First-principles data

We ran r2SCAN on YRu2RhB (space group P4/mmm, no. 123) and found that its CIE 1976 lightness is 72, its colour parameter a* is 0.00, its CIELAB b* is -11 and its metric chroma C*ab is 11. We ran r²SCAN+U on MnSnF4 (space group C2/c, no. 15) and found that its b-axis hole effective mass is 4.6 m₀, its mh at 6° to [001] is 4.7 m₀ and its hole mass 6° off the bc-plane normal is 20 m₀. We ran r2SCAN on Sr2Rh3PdGa4 (space group P-4m2, no. 115) and found that its Re εr at 633 nm wavelength is -8.8 and its imaginary relative permittivity (2nk) at 633 nm is 16. When YCuIn (space group P63/mmc) is calculated with r2SCAN, the spectral extent of optical hyperbolicity is 0.00 eV and the average interband ε₂ between 800 and 2500 nm is 23. We ran HSE06 on La3AuSiS7 (space group P63, no. 173) and found that its computed band gap Eg is 2.6 eV. We ran r2SCAN on MgHf2C (space group R-3m, no. 166) and found that its enthalpy of formation is -0.6 eV/atom. We ran r²SCAN+U on CoCrSbO6 (space group P42nm, no. 102) and found that its band-gap shift per unit pressure is 2.5 meV/GPa, its computed band gap volume deformation potential is -0.54 eV, its computed derivative of the smallest direct gap with respect to ln V is -0.66 eV, its volume scaling exponent of the magnetic moment is 1.95 and its incompressibility K is 219 GPa. We ran r2SCAN on Co2HfGa (space group P4/mmm, no. 123) and found that its spectral reflectance R(λ) at 450 nm is 50 %, its spectral reflectance R(λ) at 550 nm is 47 %, its spectral reflectance R(λ) at 633 nm is 45 % and its spectral reflectance R(λ) at 650 nm is 45 %. We ran r2SCAN on LaAu4In2 (space group I4/mmm, no. 139) and found that its avg. Bader vol. (La) is 21.2 Å3, its avg. Bader vol. (Au) is 23.0 Å3 and its avg. Bader vol. (In) is 17.5 Å3. We ran r2SCAN on Rh6B2P (space group C2/m, no. 12) and found that its interband contribution to ε2 at 3 eV is 13 and its interband contribution to ε2 at 5 eV is 8.7. When MgRu6As4 (space group P-6m2, no. 187) is calculated with r2SCAN (remark: metallic, and in good metals electrons carry most of the heat), the bulk modulus divided by modulus of rigidity is 2.57, the longitudinal wave velocity is 5.87 km s⁻¹, the transverse speed of sound is 2.97 km s⁻¹, the average speed of sound is 3.33 km s⁻¹, the Debye temperature is 402 K and the κph,min is 1.1 W/mK. We ran r²SCAN+rVV10 on As2Te5 (space group C2/m, no. 12) and found that its nearest-neighbour As–Te distance is 2.65 angstrom and its nearest-neighbour Te–Te distance is 3.00 angstrom.